DFT results

According to r2SCAN-D4//ωB97X-D3(BJ), the gas-phase dissociative ionization e⁻ + SnMe3(NiPr2) → SnMe2(NiPr2) + CH3⁺ + 2 e⁻ (remark: not checked against measurements) has a thermodynamic threshold (T = 0 K) of 12.61 eV.